Simulation summary

| Compound | Space group | Method | Remark | Result |
|---|---|---|---|---|
| Cs3RbTe2 | P-4m2 | vdW-DF3-opt1 | - | C13 9.37 GPa; C33 18.68 GPa; C44 3.63 GPa; Poisson's ratio ν_H in the Hill approximation 0.354; v_L (polycrystal) 2.183 km/s; isotropic aggregate V_S 1.037 km/s |
| LaGaSe₂ | R3̄m, #166 | DFT (PBEsol) | - | C13 30.38 GPa; C33 57.97 GPa; C44 29.14 GPa; Poisson's ratio ν_H in the Hill approximation 0.273; v_L (polycrystal) 3.573 km/s; isotropic aggregate V_S 1.995 km/s |
| TiPd₂Sb | P4/mmm, #123 | DFT (PBEsol) | - | C13 120.6 GPa; C33 263.1 GPa; C44 46.18 GPa; Drude plasma energy ħω_p averaged over directions 3.493 eV; in-plane Drude plasma frequency 3.173 eV; ħω_p,c 4.058 eV |
| Sn₃Si₅ | I4̄2m, #121 | DFT (LDA) | - | C13 49.31 GPa; C33 113.4 GPa; C44 55.07 GPa; Poisson's ratio ν_H in the Hill approximation 0.240; estimated Vickers hardness (empirical correlation) 6.715 GPa; v_L (polycrystal) 5.592 km/s |
| MgNi₂Ga | P4/mmm, #123 | HISS | doubtful: it relaxed to a cell whose proportions differ from the given one's by over 8% | C13 120.2 GPa; C33 176.1 GPa; C44 84.41 GPa; Poisson's ratio ν_H in the Hill approximation 0.337; v_L (polycrystal) 5.394 km/s; isotropic aggregate V_S 2.673 km/s |
| BaPtZn₂ | R3̄m, #166 | hybrid DFT (HSE06) | - | C13 22.73 GPa; C33 76.52 GPa; C44 8.97 GPa; Poisson's ratio ν_H in the Hill approximation 0.363; v_L (polycrystal) 3.150 km/s; isotropic aggregate V_S 1.459 km/s |
| MgCd₅Se₄Te₂ | P31m, #157 | DFT (PBEsol) | - | C13 33.02 GPa; C33 75.73 GPa; C44 12.06 GPa; Poisson's ratio ν_H in the Hill approximation 0.362; v_L (polycrystal) 3.485 km/s; isotropic aggregate V_S 1.622 km/s |
| Mg₂PtPd | P4/mmm, #123 | HSE12s | - | C13 92.95 GPa; C33 148.4 GPa; C44 71.67 GPa; Poisson's ratio ν_H in the Hill approximation 0.289; v_L (polycrystal) 4.511 km/s; isotropic aggregate V_S 2.459 km/s |
| BaSrCu | I4mm, #107 | DFT (PBEsol) | - | C13 8.88 GPa; C33 33.90 GPa; C44 9.41 GPa; Drude plasma energy ħω_p averaged over directions 3.420 eV; in-plane Drude plasma frequency 3.482 eV; ħω_p,c 3.293 eV |
| CdAt₂ | P4₂/nmc, #137 | DFT (LDA) | - | C13 13.36 GPa; C33 19.19 GPa; C44 8.26 GPa; Poisson's ratio ν_H in the Hill approximation 0.333 |
| CaZn₂Al | R3̄m, #166 | DFT (PBEsol) | - | C13 28.43 GPa; C33 59.03 GPa; C44 25.27 GPa; Drude plasma energy ħω_p averaged over directions 5.896 eV; in-plane Drude plasma frequency 6.368 eV; ħω_p,c 4.814 eV |
| V₂Mn | I4/mmm, #139 | DFT (PBEsol) | - | C13 146.4 GPa; C33 409.1 GPa; C44 92.81 GPa; Poisson's ratio ν_H in the Hill approximation 0.304; v_L (polycrystal) 7.270 km/s; isotropic aggregate V_S 3.856 km/s |